When Sn4SeSO6 (No. 160) is calculated with GGA-PBEsol, the energy of mixing from Sn2SO3 and Sn2SeO3 in the R-3m structure is 1.008 meV/atom.